Task: estimate the DD-r²SCAN + one-dimensional multiphonon theory with HSE06 coupling result for the Hf–vacancy complex (Hf_In–V_O) in ZnGaInO4 [No. 10] (ordered cation sublattice, In site [6 O, avg. 2.19 Å] and O site [1 Ga + 3 In, avg. 2.15 Å], net moment 0 μB (charge +3) and 1 μB (charge +2)) (remark: one charge is never the lowest (negative U); the pair isn't bound at some charges; from an extrapolated curve; near or past the s-wave limit, so it only shows fast capture; such values missed their lab check badly, and real capture can be far faster).
Answer: σ_n (direct multiphonon, 300 K, q = +3) 1.4e-11 cm²

Task: estimate the r²SCAN + one-dimensional multiphonon theory with HSE06 coupling result for Au replacing Ga in GaN (total magnetization (μB): 2 for q = 0, 1 for q = -1) (remark: from an extrapolated curve; other routes probably dominate; such values missed their lab check badly, and real capture can be far faster).
Answer: σ_n (direct multiphonon, 300 K, q = 0) 1.9e-18 cm² and direct non-radiative multiphonon capture cross-section for holes at 300 K, defect initially in charge state -1 9.1e-17 cm²

Task: estimate the DD-r²SCAN + one-dimensional multiphonon theory with HSE06 coupling result for Y replacing Si in zinc-blende Si0.5Ge0.5 (ordered compound, not a random alloy, M_tot(q = 0) = 1 μB, M_tot(q = -1) = 0 μB) (remark: from an extrapolated curve; near or past the s-wave limit, so it only shows fast capture; such values missed their lab check badly, and real capture can be far faster).
Answer: direct non-radiative multiphonon capture cross-section for holes at 300 K, defect initially in charge state -1 8.4e-15 cm²

Task: estimate the DD-r²SCAN + one-dimensional multiphonon theory with HSE06 coupling result for the Ga–C complex (Ga_Si–C_i) in Si (total magnetization (μB): 0 for q = +1, 1 for q = 0, metastable minimum for q = 0) (remark: it has rearranged away from the named sites; one vibration describes it poorly; from an extrapolated curve; near or past the s-wave limit, so it only shows fast capture; such values missed their lab check badly, and real capture can be far faster).
Answer: σ_n (direct multiphonon, 300 K, q = +1) 4.3e-13 cm²

Q: What does DD-r²SCAN + one-dimensional multiphonon theory with HSE06 coupling give for Os replacing Zr in m-ZrO2 (total magnetization (μB): 1 for q = -3, 0 for q = -4, metastable minimum for q = -4) (remark: one charge is never the lowest (negative U); it has rearranged away from the named sites; the repulsion is overstated; such values missed their lab check badly, and real capture can be far faster)?
A: The σ_n (direct multiphonon, 300 K, q = -3) is 5.2e-21 cm².

Task: estimate the HISS + one-dimensional multiphonon theory with HSE06 coupling result for the Ge–vacancy complex (Ge_Si–V_N) in beta-Si3N4 (N site with 3 Si ligands, mean bond length 1.74 Å, net spin moment 1 μB when the charge is -2 and 0 μB when it is -3, metastable geometry at charge -3) (remark: other routes probably dominate; the repulsion is overstated; such values missed their lab check badly, and real capture can be far faster).
Answer: σ_n (direct multiphonon, 300 K, q = -2) 6.7e-23 cm²

Q: What does r²SCAN + one-dimensional multiphonon theory with HSE06 coupling give for B in an interstitial position in monoclinic HfO2 [No. 14] (total magnetization (μB): 0 for q = +3, 1 for q = +2, metastable minimum for q = +2) (remark: one charge is never the lowest (negative U); from an extrapolated curve; near or past the s-wave limit, so it only shows fast capture; such values missed their lab check badly, and real capture can be far faster)?
A: The σ_n (direct multiphonon, 300 K, q = +3) is 1.7e-13 cm².

Q: What does DD-r²SCAN + one-dimensional multiphonon theory with HSE06 coupling give for Hg replacing Si in 4H-SiC [No. 186] (Si_h site, net magnetic moment 2 μB when the charge is 0 and 1 μB when it is -1) (remark: from an extrapolated curve; other routes probably dominate; such values missed their lab check badly, and real capture can be far faster)?
A: The direct non-radiative multiphonon capture cross-section for holes at 300 K, defect initially in charge state -1 is 1.2e-18 cm².

Task: estimate the r²SCAN + one-dimensional multiphonon theory with HSE06 coupling result for interstitial Ir in α-quartz SiO2 [P3221] (net spin 2 μB at charge +1 and 1 μB at charge 0, in a metastable form at charge +1) (remark: such values missed their lab check badly, and real capture can be far faster).
Answer: direct non-radiative multiphonon capture cross-section for holes at 300 K, defect initially in charge state 0 6.1e-20 cm²

Task: estimate the r²SCAN + one-dimensional multiphonon theory with HSE06 coupling result for an O self-interstitial in bixbyite In2O3 [No. 206] (total magnetization (μB): 1 for q = -1, 0 for q = -2) (remark: one charge is never the lowest (negative U); the host also self-traps holes; from an extrapolated curve; other routes probably dominate; such values missed their lab check badly, and real capture can be far faster).
Answer: direct non-radiative multiphonon capture cross-section for holes at 300 K, defect initially in charge state -2 1.7e-15 cm²

Task: estimate the HSE06 + one-dimensional multiphonon theory result for the Sb–vacancy pair (Sb_Ge–V_Ge) in Ge (total magnetization (μB): 2 for q = -1, 1 for q = -2) (remark: the spin is unsure; depends on the cell's size; from an extrapolated curve; other routes probably dominate; such values missed their lab check badly, and real capture can be far faster).
Answer: direct non-radiative multiphonon capture cross-section for holes at 300 K, defect initially in charge state -2 3.1e-21 cm², direct non-radiative multiphonon capture cross-section for holes at 150 K, defect initially in charge state -2 2.1e-24 cm², direct non-radiative multiphonon capture cross-section for holes at 450 K, defect initially in charge state -2 2e-19 cm², C_p (300 K, direct multiphonon capture, defect charge q = -2 before capture) 5.8e-14 cm³/s and activation energy of the hole capture cross section near 300 K for charge state -2 0.28 eV

Q: What does DD-r²SCAN + one-dimensional multiphonon theory with HSE06 coupling give for P replacing Si in zircon-type HfSiO4 (total magnetization (μB): 0 for q = +1, 1 for q = 0) (remark: one charge is never the lowest (negative U); the carrier changes its orbital on the way; from an extrapolated curve; other routes probably dominate; such values missed their lab check badly, and real capture can be far faster)?
A: The σ_n (direct multiphonon, 300 K, q = +1) is 4.4e-18 cm².

Q: What does HSE06 + one-dimensional multiphonon theory give for Tc replacing Ga in CuAu-I ordered In0.5Ga0.5As (total magnetization (μB): 1 for q = +1, 0 for q = 0) (remark: other routes probably dominate; such values missed their lab check badly, and real capture can be far faster)?
A: The σ_n (direct multiphonon, 300 K, q = +1) is 1.2e-24 cm², the σ_n (direct multiphonon, 450 K, q = +1) is 5.7e-24 cm², the nonradiative electron capture coefficient at 300 K, direct multiphonon emission, for a center initially in charge state +1 is 7.3e-17 cm³/s, the direct non-radiative multiphonon capture cross-section for holes at 300 K, defect initially in charge state 0 is 5.6e-19 cm², the direct non-radiative multiphonon capture cross-section for holes at 150 K, defect initially in charge state 0 is 1.8e-19 cm² and the direct non-radiative multiphonon capture cross-section for holes at 450 K, defect initially in charge state 0 is 1.1e-18 cm².

Task: estimate the HISS + one-dimensional multiphonon theory with HSE06 coupling result for a C vacancy in C [No. 227] (total magnetization (μB): 0 for q = +2, 1 for q = +1) (remark: such values missed their lab check badly, and real capture can be far faster).
Answer: direct non-radiative multiphonon capture cross-section for holes at 300 K, defect initially in charge state +1 2.4e-19 cm²

Q: What does HSE06 + one-dimensional multiphonon theory give for Zr replacing Al in AlN (total magnetization (μB): 0 for q = +1, 1 for q = 0) (remark: the carrier changes its orbital on the way; from an extrapolated curve; other routes probably dominate; such values missed their lab check badly, and real capture can be far faster)?
A: The σ_n (direct multiphonon, 300 K, q = +1) is 5.8e-16 cm², the σ_n (direct multiphonon, 150 K, q = +1) is 1.1e-15 cm², the σ_n (direct multiphonon, 450 K, q = +1) is 4e-16 cm², the nonradiative electron capture coefficient at 300 K, direct multiphonon emission, for a center initially in charge state +1 is 1.2e-08 cm³/s and the E_σ for electron capture near 300 K, initial charge state q = +1 is -0.02 eV.